a-In-Zn-O (cation ratio In:Zn = 1:5), Zn atom (bonded to 4 O; to 3 O without the defect; 3.71 Å from the defect) at interstitial H (charge -1; as H on metal; nearest metals Zn at 1.7 Å, Zn at 1.7 Å, Zn at 1.7 Å, Zn at 3.3 Å and Zn at 3.4 Å) by LAK on r2SCAN geometries (remark: such values missed their lab check; a learned potential made the glass; usually not the lowest form at this charge) -> ⁶⁷Zn NQCC (C_Q) 26.8 MHz